Simulation summary

r2SCAN meta-GGA run on InAl₂As₃ in #156 finished: electron effective mass = 0.10 mₑ
r2SCAN+rVV10 run on AlIn in P4/mmm finished: density of electronic states g(E) within roughly 0.4 eV on either side of the Fermi level = 0.407 states/eV per atom
GFN1-xTB (tight binding) run on GeSi₅ in #156, at 1 gigapascals finished: calculated band gap E_g = 0.4 eV
BLYP run on Ga₄NPAs₂ in #82, (001) in-plane biaxial strain of +2% finished: strain energy = 6.048 meV/atom, average in-plane stress (tensile positive) = 2.226 GPa
SevenNet-0 (machine-learned potential) run on wurtzite cadmium(II) telluride in #186, (0001) in-plane biaxial strain of -1% finished: strain energy = 1.279 meV/atom, average in-plane stress (tensile positive) = -0.562 GPa
rev-vdW-DF2 run on In2SeS in Pnma finished: calculated band gap E_g = 0.5 eV
WC run on NaAgSe in I4/mmm (remark: doubtful: it includes the strain energy of another functional's geometry) finished: ΔE_f = -0.5 eV per atom
DFT (PBE) run on Al₃V₃P₈ in #146 (remark: doubtful: it includes the strain energy of another functional's geometry) finished: ΔE_f = -0.1 eV per atom